DFT results

## non-crystalline In–Ga–Zn oxide with [In]:[Ga]:[Zn] = 1:3:6, Zn atom (with a share of the trapped electrons; neighbours O at 1.97, 2.06 and 2.17 Å; nearest metal Zn at 2.51 Å; 3.75 Å from the defect) at interstitial H (charge -1; as a hydroxyl; nearest metals Zn at 2.3 Å, Zn at 2.3 Å, Zn at 2.6 Å, Zn at 2.7 Å and In at 2.8 Å)
HSE06 on r2SCAN geometries results
remark: such values missed their lab check; a learned potential made the glass; metals trap two of the electrons, and in HSE06 such forms are almost never as stable as charge +1; the sign means little, as η is near 1
nuclear quadrupole coupling constant C_Q of ⁶⁷Zn: 27.6 MHz
asymmetry ηQ of the quadrupole coupling tensor: 0.94

## non-crystalline In–Ga–Zn oxide with [In]:[Ga]:[Zn] = 2:1:3, Zn atom (bonded to 4 O; 2.66 Å from the defect) at interstitial H (charge +1; as a hydroxyl; nearest metals Ga at 2.4 Å, Zn at 2.6 Å, Zn at 2.7 Å, In at 2.7 Å and Ga at 3.0 Å)
HSE06 on r2SCAN geometries results
remark: such values missed their lab check; a learned potential made the glass
nuclear quadrupole coupling constant C_Q of ⁶⁷Zn: -23.3 MHz

## a-Ga-Zn-O (cation ratio Ga:Zn = 1:5), Zn atom (bonded to 4 O; to 5 O without the defect; 2.03 Å from the defect) at an O vacancy holding one H (charge +1; as H on metal; the missing O was bonded to 4 Zn; nearest metals Zn at 1.9 Å, Zn at 2.0 Å, Zn at 2.0 Å, Zn at 2.4 Å and Zn at 3.1 Å)
LAK on r2SCAN geometries results
remark: such values missed their lab check; a learned potential made the glass
nuclear quadrupole coupling constant C_Q of ⁶⁷Zn: -23.5 MHz

## amorphous In-Zn oxide (In:Zn = 1:2), Zn atom (bonded to 4 O; 3.36 Å from the defect) at interstitial H (charge -1; as H on metal; nearest metals In at 1.9 Å, Zn at 2.0 Å, In at 2.2 Å, In at 3.2 Å and In at 3.2 Å)
r2SCAN meta-GGA results
remark: such values missed their lab check; a learned potential made the glass; usually not the lowest form at this charge
nuclear quadrupole coupling constant C_Q of ⁶⁷Zn: -25.3 MHz
asymmetry ηQ of the quadrupole coupling tensor: 0.22

## amorphous Ga-Zn oxide (Ga:Zn = 1:1), Zn atom (neighbours O at 1.95, 1.95 and 2.04 Å; H at 1.59 Å; nearest metal Zn at 2.98 Å; 1.59 Å from the defect) at interstitial H (charge -1; as H on metal; nearest metals Zn at 1.6 Å, Ga at 2.1 Å, Ga at 2.4 Å, Zn at 3.0 Å and Zn at 3.1 Å)
r2SCAN meta-GGA results
remark: such values missed their lab check; a learned potential made the glass; usually not the lowest form at this charge
nuclear quadrupole coupling constant C_Q of ⁶⁷Zn: -16.8 MHz
asymmetry ηQ of the quadrupole coupling tensor: 0.35

## amorphous In-Ga-Zn oxide (In:Ga:Zn = 1:4:1), Zn atom (bonded to 4 O at 1.87 to 2.09 Å), defect-free, quenched sample 5
HSE06 on r2SCAN geometries results
remark: such values missed their lab check; a learned potential made the glass
nuclear quadrupole coupling constant C_Q of ⁶⁷Zn: 26.4 MHz

## a-In-Zn-O (cation ratio In:Zn = 1:5), Zn atom (bonded to 4 O at 1.91 to 2.05 Å) (the lower in coupling of 2 such), quenched, defect-free, sample ID 4
r2SCAN meta-GGA results
remark: such values missed their lab check; a learned potential made the glass
nuclear quadrupole coupling constant C_Q of ⁶⁷Zn: 20.0 MHz
asymmetry ηQ of the quadrupole coupling tensor: 0.81

## a-Ga-Zn-O (cation ratio Ga:Zn = 2:1), Zn atom (bonded to 4 O; 1.90 Å from the defect) at an O vacancy (charge +2; the missing O was bonded to 2 Ga and 1 Zn; nearest metals Zn at 1.9 Å, Ga at 1.9 Å, Ga at 3.0 Å, Zn at 3.3 Å and Ga at 3.5 Å)
LAK on r2SCAN geometries results
remark: such values missed their lab check; a learned potential made the glass
nuclear quadrupole coupling constant C_Q of ⁶⁷Zn: 23.4 MHz

## amorphous In-Ga-Zn oxide (In:Ga:Zn = 1:1:4), Zn atom (bonded to 4 O; 3.97 Å from the defect) at an O vacancy (charge 0; the missing O was bonded to 1 In and 2 Zn; nearest metals Zn at 1.6 Å, Zn at 1.7 Å, In at 1.8 Å, Zn at 2.8 Å and In at 3.0 Å)
HSE06 on r2SCAN geometries results
remark: such values missed their lab check; a learned potential made the glass; the sign means little, as η is near 1
nuclear quadrupole coupling constant C_Q of ⁶⁷Zn: -12.9 MHz

## amorphous Ga-Zn oxide (Ga:Zn = 1:2), Zn atom (bonded to 4 O; 2.44 Å from the defect) at an O vacancy (charge +2; the missing O was bonded to 1 Ga and 3 Zn; nearest metals Zn at 2.3 Å, Zn at 2.4 Å, Zn at 2.7 Å, Ga at 3.0 Å and Ga at 3.5 Å)
HSE06 on r2SCAN geometries results
remark: such values missed their lab check; a learned potential made the glass
nuclear quadrupole coupling constant C_Q of ⁶⁷Zn: 32.3 MHz

## amorphous In-Ga-Zn oxide (In:Ga:Zn = 2:1:1), Zn atom (bonded to 4 O; 3.20 Å from the defect) at an O vacancy holding one H (charge -1; as H on metal; the missing O was bonded to 2 In and 1 Ga; nearest metals In at 2.0 Å, In at 2.1 Å, Ga at 2.1 Å, Zn at 2.7 Å and Zn at 3.2 Å)
r2SCAN meta-GGA results
remark: such values missed their lab check; a learned potential made the glass; it may ionize in a larger cell; metals trap two of the electrons, and in HSE06 such forms are almost never as stable as charge +1
nuclear quadrupole coupling constant C_Q of ⁶⁷Zn: 34.4 MHz
asymmetry ηQ of the quadrupole coupling tensor: 0.16

## non-crystalline In–Ga–Zn oxide with [In]:[Ga]:[Zn] = 3:1:1, Zn atom (bonded to 3 O; 3.54 Å from the defect) at an O vacancy (charge 0; the missing O was bonded to 2 In and 2 Zn; nearest metals Zn at 1.5 Å, In at 1.9 Å, In at 2.3 Å, Zn at 2.3 Å and Zn at 3.5 Å)
LAK on r2SCAN geometries results
remark: such values missed their lab check; a learned potential made the glass; it may ionize in a larger cell
nuclear quadrupole coupling constant C_Q of ⁶⁷Zn: 49.5 MHz

## amorphous Ga-Zn oxide (Ga:Zn = 5:1), Zn atom (bonded to 5 O; 2.77 Å from the defect) at an O vacancy (charge +2; the missing O was bonded to 2 Ga and 2 Zn; nearest metals Ga at 2.2 Å, Ga at 2.4 Å, Zn at 2.5 Å, Zn at 2.8 Å and Ga at 3.4 Å)
LAK on r2SCAN geometries results
remark: such values missed their lab check; a learned potential made the glass
nuclear quadrupole coupling constant C_Q of ⁶⁷Zn: -10.0 MHz

## a-In-Zn-O (cation ratio In:Zn = 1:3), Zn atom (bonded to 5 O and 1 H; to 5 O without the defect; 1.77 Å from the defect) at interstitial H (charge -1; as H on metal; nearest metals Zn at 1.7 Å, Zn at 1.8 Å, Zn at 2.4 Å, Zn at 3.0 Å and Zn at 3.3 Å)
HSE06 on r2SCAN geometries results
remark: such values missed their lab check; a learned potential made the glass; it may ionize in a larger cell; usually not the lowest form at this charge
nuclear quadrupole coupling constant C_Q of ⁶⁷Zn: 10.7 MHz

## amorphous In-Ga-Zn oxide (In:Ga:Zn = 5:1:3), Zn atom (bonded to 4 O; 2.48 Å from the defect) at interstitial H (charge -1; as H on metal; nearest metals Zn at 1.7 Å, In at 1.9 Å, Zn at 2.5 Å, Ga at 2.9 Å and In at 3.2 Å)
r2SCAN meta-GGA results
remark: such values missed their lab check; a learned potential made the glass; usually not the lowest form at this charge
nuclear quadrupole coupling constant C_Q of ⁶⁷Zn: -23.8 MHz
asymmetry ηQ of the quadrupole coupling tensor: 0.72

## amorphous InGaZnO₄ cooled from the melt at 270 K/ps, Zn atom (bonded to 4 O; 3.86 Å from the defect) at an O vacancy holding one H (charge -1; as H on metal; the missing O was bonded to 1 In, 1 Ga and 2 Zn; nearest metals Ga at 1.7 Å, Zn at 1.9 Å, In at 2.1 Å, Zn at 2.2 Å and Zn at 3.4 Å)
LAK on r2SCAN geometries results
remark: such values missed their lab check; a learned potential made the glass; metals trap two of the electrons, and in HSE06 such forms are almost never as stable as charge +1
nuclear quadrupole coupling constant C_Q of ⁶⁷Zn: 25.8 MHz